Computed values

Task: estimate the r²SCAN result for AlIrRhHf (space group F4̄3m).
Answer: minimum hafnium–iridium bond distance d_min 2.72 Å, minimum hafnium–rhodium bond distance d_min 2.72 Å and minimum rhodium–aluminum bond distance d_min 2.72 Å

Task: estimate the r²SCAN result for Cu₄NaF₈ (space group C2/m).
Answer: minimum copper–fluorine bond distance d_min 1.95 Å and minimum sodium–fluorine bond distance d_min 2.34 Å

Q: What does r²SCAN give for Al₂Ti₄CO (space group P3̄m1)?
A: The minimum titanium–carbon bond distance d_min is 2.08 Å, the minimum titanium–oxygen bond distance d_min is 2.13 Å and the minimum titanium–aluminum bond distance d_min is 2.78 Å.

Task: estimate the r²SCAN result for In₂Zn₂ScLa (space group P3m1).
Answer: minimum zinc–indium bond distance d_min 2.70 Å, minimum scandium–zinc bond distance d_min 2.96 Å and minimum lanthanum–zinc bond distance d_min 3.19 Å

Task: estimate the r²SCAN result for ScRhIn (space group Pnma).
Answer: minimum rhodium–indium bond distance d_min 2.67 Å and minimum scandium–rhodium bond distance d_min 2.69 Å

Task: estimate the r2SCAN+U result for WCeO₄Br (space group Pc).
Answer: minimum tungsten–oxygen bond distance d_min 1.76 Å, minimum cerium–oxygen bond distance d_min 2.46 Å and minimum cerium–bromine bond distance d_min 3.11 Å

Task: estimate the r²SCAN result for Ga₃RhSr₃ (space group C2/m).
Answer: minimum rhodium–gallium bond distance d_min 2.49 Å, shortest Ga–Ga distance 2.65 Å, minimum strontium–gallium bond distance d_min 3.16 Å and minimum strontium–rhodium bond distance d_min 3.28 Å

Q: What does r²SCAN give for Nd2Mn3Sb4S12 (space group P-1)?
A: The minimum manganese–sulfur bond distance d_min is 2.44 Å, the minimum antimony–sulfur bond distance d_min is 2.48 Å and the minimum neodymium–sulfur bond distance d_min is 2.90 Å.

Task: estimate the r2SCAN+rVV10 result for U₂PaCs₂S₆ (space group C2/m).
Answer: minimum protactinium–sulfur bond distance d_min 2.75 Å, minimum uranium–sulfur bond distance d_min 2.81 Å and minimum cesium–sulfur bond distance d_min 3.50 Å

Q: What does r2SCAN+U give for PuTlCl₆ (space group R3̄)?
A: The minimum plutonium–chlorine bond distance d_min is 2.52 Å and the minimum thallium–chlorine bond distance d_min is 3.20 Å.

Q: What does r²SCAN give for AuCuSr (space group P6̄m2)?
A: The minimum copper–gold bond distance d_min is 2.57 Å and the minimum strontium–gold bond distance d_min is 3.30 Å.

Q: What does r2SCAN+U give for VRb₃OF₅ (space group I4mm)?
A: The minimum vanadium–oxygen bond distance d_min is 1.65 Å, the minimum vanadium–fluorine bond distance d_min is 1.93 Å and the minimum rubidium–fluorine bond distance d_min is 2.59 Å.

Task: estimate the r²SCAN result for MgPt3O6 (space group Cmmm).
Answer: minimum platinum–oxygen bond distance d_min 1.97 Å and minimum magnesium–oxygen bond distance d_min 2.17 Å

Q: What does r²SCAN give for Ga₂Pt₄ZrSc (space group P6̄m2)?
A: The minimum platinum–gallium bond distance d_min is 2.56 Å, the minimum zirconium–platinum bond distance d_min is 2.83 Å and the minimum scandium–platinum bond distance d_min is 2.84 Å.

Task: estimate the r²SCAN result for Sn₄AlZn₃Sr₂ (space group P4̄m2).
Answer: minimum zinc–tin bond distance d_min 2.62 Å, minimum aluminum–tin bond distance d_min 2.78 Å and minimum strontium–zinc bond distance d_min 3.57 Å

Q: What does r2SCAN+rVV10 give for CsK2Cd2Cl7 (space group I4/mmm)?
A: The minimum cadmium–chlorine bond distance d_min is 2.54 Å, the minimum potassium–chlorine bond distance d_min is 3.03 Å and the minimum cesium–chlorine bond distance d_min is 3.66 Å.

Task: estimate the r²SCAN result for Sn₃La₉C₂ (space group P3̄m1).
Answer: minimum lanthanum–carbon bond distance d_min 2.47 Å and minimum lanthanum–tin bond distance d_min 3.63 Å

Q: What does r²SCAN give for Rh₆SrSb₃As (space group P6̄m2)?
A: The minimum rhodium–arsenic bond distance d_min is 2.54 Å, the minimum rhodium–antimony bond distance d_min is 2.61 Å and the minimum strontium–antimony bond distance d_min is 3.19 Å.

Q: What does r²SCAN give for Li5UO6 (space group C2/m)?
A: The minimum uranium–oxygen bond distance d_min is 2.01 Å and the minimum lithium–oxygen bond distance d_min is 2.07 Å.

Task: estimate the r2SCAN+rVV10 result for La₃GeSb (space group Cmcm).
Answer: minimum lanthanum–germanium bond distance d_min 2.96 Å and minimum lanthanum–antimony bond distance d_min 3.34 Å

Q: What does r²SCAN give for Rh3B (space group Cmcm)?
A: The minimum rhodium–boron bond distance d_min is 2.13 Å.

Task: estimate the r²SCAN result for Pt₃Mg₂Sc (space group P4/mmm).
Answer: minimum magnesium–platinum bond distance d_min 2.74 Å and minimum scandium–platinum bond distance d_min 2.79 Å

Q: What does r²SCAN give for CeOSe (space group P4/nmm)?
A: The minimum cerium–oxygen bond distance d_min is 2.34 Å and the minimum cerium–selenium bond distance d_min is 3.08 Å.

Q: What does r2SCAN+rVV10 give for NbMnSe₄ (space group C2/m)?
A: The minimum manganese–selenium bond distance d_min is 2.53 Å and the minimum niobium–selenium bond distance d_min is 2.57 Å.

Q: What does r²SCAN give for Pt₆PdNi₂ (space group C2/m)?
A: The minimum nickel–platinum bond distance d_min is 2.58 Å and the minimum palladium–platinum bond distance d_min is 2.70 Å.

Q: What does r2SCAN+rVV10 give for Cm₂GeBr₂ (space group P3̄m1)?
A: The minimum Cm–Ge interatomic distance is 2.93 Å and the minimum Cm–Br interatomic distance is 3.01 Å.

Task: estimate the r²SCAN result for CuFrH₄ (space group C2/m).
Answer: shortest H–H distance 0.75 Å, minimum copper–hydrogen bond distance d_min 1.53 Å and minimum francium–hydrogen bond distance d_min 3.09 Å

Q: What does r²SCAN give for ZnPtSc₂ (space group Fm3̄m)?
A: The minimum scandium–platinum bond distance d_min is 2.86 Å and the minimum scandium–zinc bond distance d_min is 2.86 Å.

Task: estimate the r2SCAN+U+rVV10 result for Mn₂Tl₃NaBr₉ (space group P3̄m1).
Answer: minimum manganese–bromine bond distance d_min 2.54 Å, minimum sodium–bromine bond distance d_min 2.75 Å and minimum thallium–bromine bond distance d_min 3.58 Å

Task: estimate the r²SCAN result for SrMg3Ag (space group P21/m).
Answer: minimum magnesium–silver bond distance d_min 2.83 Å and minimum strontium–silver bond distance d_min 3.18 Å

Task: estimate the r²SCAN result for Sn₄GaPd₃Y₂ (space group P4̄m2).
Answer: minimum palladium–tin bond distance d_min 2.56 Å, minimum gallium–tin bond distance d_min 2.71 Å and minimum yttrium–tin bond distance d_min 3.28 Å

Task: estimate the r2SCAN+rVV10 result for ordered K₀.₅Li₀.₅I₀.₅Br₀.₅ (space group P3m1).
Answer: minimum lithium–bromine bond distance d_min 2.39 Å, minimum lithium–iodine bond distance d_min 2.89 Å and minimum potassium–bromine bond distance d_min 3.12 Å